First-principles data

| Crystal | System | Method | Remark | Result |
|---|---|---|---|---|
| a-TiO2 (4.1 OH/nm²) | bis(ethylcyclopentadienyl)ruthenium adsorbed on a full inhibitor layer of 3-hexyne (bound by hexyne + H* → C6H11*; 2.7 per nm²), 1.46 nm² surface unit cell | r²SCAN+rVV10 | one patch of a glass that a learned potential made | smallest separation between an C atom of the molecule and an H atom of an inhibitor 2.59 Å; h(Ru) of the precursor above the uppermost heavy atom of the unperturbed layer 1.7 Å; Bader charge of the adsorbate 0.00 e |
| hydroxylated monoclinic ZrO2(-111), with 4.5 bridging OH per nm² | bis(ethylcyclopentadienyl)ruthenium adsorbed on a full inhibitor layer of bis(dimethylamino)dimethylsilane (bound by SiMe2(NMe2)2 + H* → SiC4H12N* + C2H7N; 2.3 per nm²), 1.33 nm² cell | r²SCAN+rVV10 | the reference layer relaxed to a lower form | smallest separation between an C atom of the molecule and an H atom of an inhibitor 2.60 Å; h(Ru) of the precursor above the uppermost heavy atom of the unperturbed layer 3.6 Å; Bader charge of the adsorbate -0.01 e |
| bare Ru(0001) | tricarbonyl(2,3-dimethylbutadiene)ruthenium adsorbed on a full inhibitor layer of acetic acid (bound by AcOH → C2H3O2* + ½ H2; 7.6 per nm²), less one molecule per cell,, 1.57 nm² cell | r²SCAN+rVV10 | - | smallest separation between an C atom of the molecule and an H atom of an inhibitor 2.50 Å; h(Ru) of the precursor above the uppermost heavy atom of the unperturbed layer 2.6 Å; Bader charge of the adsorbate -0.01 e |
| model Ru native oxide: disordered RuO2 overlayer on Ru(0001), 3.8 OH per nm² | tricarbonyl(trimethylenemethane)ruthenium adsorbed on a full inhibitor layer of aniline (bound by aniline + OH* → C6H6N* + H2O; 3.8 per nm²), 1.57 nm² surface unit cell | r²SCAN+rVV10 | one patch of a glass that a learned potential made | smallest separation between an C atom of the molecule and an H atom of an inhibitor 2.68 Å; h(Ru) of the precursor above the uppermost heavy atom of the unperturbed layer 1.3 Å; Bader charge of the adsorbate -0.03 e |
| amorphous SiO2 with 4.1 OH per nm² | tricarbonyl(trimethylenemethane)ruthenium adsorbed on a full inhibitor layer of 1,2,4-triazole (bound by triazole + OH* → C2H2N3* + H2O; 3.4 per nm²), less one molecule per cell,, 1.45 nm² cell | r²SCAN+rVV10 | one patch of a glass that a learned potential made; the slab has a lower form | smallest separation between an C atom of the molecule and an H atom of an inhibitor 2.51 Å; h(Ru) of the precursor above the uppermost heavy atom of the unperturbed layer 0.8 Å; Bader charge of the adsorbate 0.00 e |
| TiN (100), bare | tricarbonyl(trimethylenemethane)ruthenium adsorbed on a full inhibitor layer of benzotriazole (bound by benzotriazole → C6H4N3* + ½ H2; 5.0 per nm²), 1.78 nm² surface unit cell | r²SCAN+rVV10 | - | smallest separation between an C atom of the molecule and an H atom of an inhibitor 2.72 Å; h(Ru) of the precursor above the uppermost heavy atom of the unperturbed layer 3.5 Å; Bader charge of the adsorbate -0.01 e |
| pristine Cu(111) | (cyclopentadienyl)tris(dimethylamido)hafnium adsorbed on a full inhibitor layer of benzotriazole (bound by benzotriazole → C6H4N3* + ½ H2; 4.7 per nm²), less one molecule per cell,, 1.48 nm² surface unit cell | r²SCAN+rVV10 | - | smallest separation between an C atom of the molecule and an H atom of an inhibitor 2.47 Å; h(Hf) of the precursor above the uppermost heavy atom of the unperturbed layer 2.6 Å; Bader charge of the adsorbate -0.01 e |
| pristine Mo(110) | bis(ethylbenzene)molybdenum adsorbed on a full inhibitor layer of bis(dimethylamino)dimethylsilane (bound by SiMe2(NMe2)2 → SiC6H17N2* + ½ H2; 2.0 per nm²), 1.54 nm² surface unit cell | r²SCAN+rVV10 | - | smallest separation between an C atom of the molecule and an H atom of an inhibitor 2.60 Å; h(Mo) of the precursor above the uppermost heavy atom of the unperturbed layer 2.4 Å; Bader charge of the adsorbate -0.01 e |
| a-HfO2 (6.7 OH/nm²) | bis(cyclopentadienyl)dimethylhafnium adsorbed on a full inhibitor layer of butanethiol (bound by BuSH + OH* → C4H9S* + H2O; 3.3 per nm²), less one molecule per cell,, 1.19 nm² surface unit cell | r²SCAN+rVV10 | one patch of a glass that a learned potential made | smallest separation between an C atom of the molecule and an H atom of an inhibitor 2.43 Å; h(Hf) of the precursor above the uppermost heavy atom of the unperturbed layer 1.9 Å; Bader charge of the adsorbate 0.00 e |